Computed values

Compound & Space group & Case & Method & q_Bader(Fe) at the transition state [e] & Local magnetic moment on Fe in the transition state [μ_B] & Relaxation volume ΔV_rel at the transition state [Å3] & Shortest Fe–Ti separation in the transition-state geometry [angstrom] & Shortest Fe–Ru separation in the transition-state geometry [angstrom] \\
\hline
RuTi & Pm-3m, cubic & Fe diffusing by the vacancy mechanism, substitutional on the Ru site, paired with V_Ru & r2SCAN & -1.01 & 1.34 & -0.8 & 2.60 & 3.02 \\